compound & space group & system & functional & remark & substitution energy E$_{sub}$ [eV] \\
\hline
BaY$_2$S$_3$ & P$\bar{3}$m1 & substitutional Ta impurity at the Y site ($\mathrm{Ta_{Y}}$), 1 out of 8 & vdW-DF-cx & doubtful: it includes the strain energy of another functional's geometry & 4.2 \\
kesterite CZTSe & I$\bar{4}$ & substitutional Sc impurity at the Cu site ($\mathrm{Sc_{Cu}}$) (site 1 of 2), 1 out of 10 & r²SCAN & doubtful & -1.7 \\
BaZn$_3$P$_3$ & Pm$\bar{3}$n & substitutional In impurity at the Zn site ($\mathrm{In_{Zn}}$), 1 out of 12 & HSE06 & doubtful: this method may have relaxed the cell to another structure than the given one & -0.2 \\
Zr$_3$Ge$_2$ & P4/mbm & substitutional Hf impurity at the Zr site ($\mathrm{Hf_{Zr}}$) (4-fold site), 1 out of 18 & PET-OMat-S (machine-learned potential) & - & 0.2 \\
VSn$_2$PtSe$_8$ & P2/m & substitutional Cl impurity at the Se site ($\mathrm{Cl_{Se}}$) (next to 1 Pt and 2 Sn), 1 out of 16 & r2SCAN+D3(BJ) & - & -1.2 \\
Hf$_3$Zr$_3$NbN$_7$ & Cm & substitutional Cl impurity at the N site ($\mathrm{Cl_{N}}$) (site 5 of 7), 1 out of 21 & PBEsol & doubtful: two programs disagree under PBEsol & 4.6 \\
YRhSb & F-43m & Sc substituting for Y, 1 in 8 & PBEsol & - & 0.0 \\
Ga$_4$Al$_4$N$_7$P & Pm & substitutional Ge impurity at the Al site ($\mathrm{Ge_{Al}}$) (site 1 of 4), 1 out of 8 & PBEsol & - & 3.0 \\
SrGa$_3$Al$_4$ & P4/mmm & substitutional Ge impurity at the Al site ($\mathrm{Ge_{Al}}$), 1 out of 16 & MACE-MPA-0 (machine-learned potential) & - & 0.3 \\
Y$_5$Si$_3$ & P6$_3$/mcm & substitutional Zr impurity at the Y site ($\mathrm{Zr_{Y}}$) (8-fold site), 1 out of 20 & HSE06 & doubtful: it includes the strain energy of another functional's geometry & 0.3 \\
D022 niobium trialuminide & - & substitutional Bi impurity at the Nb site ($\mathrm{Bi_{Nb}}$), 1 out of 9 & PBEsol & - & 5.3 \\
Ti5Ta3C4 & Cm & B substituting for C (next to 2 Ta and 4 Ti), 1 in 8 & MACE-MPA-0 (machine-learned potential) & - & 1.1 \\
MoPt$_3$ & P4/mmm & substitutional Re impurity at the Mo site ($\mathrm{Re_{Mo}}$), 1 out of 9 & PBEsol & doubtful & 0.4 \\
BaLaNi$_2$As$_2$ & P$\bar{3}$m1 & substitutional Pb impurity at the As site ($\mathrm{Pb_{As}}$), 1 out of 8 & AM05 & doubtful: it includes the strain energy of another functional's geometry & 2.2 \\
yuanjiangite (AuSn) & - & substitutional Zn impurity at the Au site ($\mathrm{Zn_{Au}}$), 1 out of 16 & SG4 & doubtful: it includes the strain energy of another functional's geometry & 0.3 \\
HfZrTi$_4$N$_6$ & P3m1 & substitutional C impurity at the N site ($\mathrm{C_{N}}$) (site 2 of 6), 1 out of 24 & PBEsol & - & 1.7 \\
AlB2-type zirconium diboride & P6/mmm & substitutional Ru impurity at the Zr site ($\mathrm{Ru_{Zr}}$), 1 out of 8 & r²SCAN & - & 4.2 \\
Rh$_5$Al & Cmmm & substitutional Zn impurity at the Al site ($\mathrm{Zn_{Al}}$), 1 out of 6 & HSE06 & - & 1.7 \\
AgInGa$_5$ & P4/mmm & substitutional Pd impurity at the Ag site ($\mathrm{Pd_{Ag}}$), 1 out of 8 & PBEsol & - & -1.2 \\
Nb3Au2 & I4/mmm & Ga substituting for Au, 1 in 10 & SG4 & - & -0.1 \\
MgV$_4$S$_8$ & F$\bar{4}$3m & substitutional P impurity at the S site ($\mathrm{P_{S}}$) (4-fold site), 1 out of 32 & optPBE-vdW & doubtful: it includes the strain energy of another functional's geometry & 2.2 \\
CoAlCl$_6$ & - & substitutional Rh impurity at the Co site ($\mathrm{Rh_{Co}}$) in a sheet, 1 out of 4 & PBEsol & - & -0.1 \\
RbHgSbSe3 & P21/c & In substituting for Hg, 1 in 4 & HSE06 & doubtful: the k-mesh, or the interpolation on it, may be too coarse & 0.1 \\
Co2ZrSi2 & I4/mmm & Pt substituting for Co, 1 in 10 & MACE-MPA-0 (machine-learned potential) & - & -0.2 \\